Calculated properties

[LAK on r2SCAN geometries] Si:V (Fd-3m, [V] = 3.9×10²⁰ cm⁻³, 0.781% of Si sites), periodically doped with neutral impurities, r2SCAN cell parameters from before doping, excluding SOC (remark: not checked against measurements; its carriers are neither clearly free nor bound; the valence band edge is ill-defined): mean position of the majority-spin V d level within the valence band, referenced to E_v = -0.39 eV, bottom of the majority-spin V d level in the valence band (above the valence band edge) = -1.08 eV, top of the majority-spin vanadium d level in the valence band, referenced to the valence band top = -0.18 eV, V d level filling (majority spin, valence band) = 100 %, share on V of the majority-spin V d level in the valence band = 60 %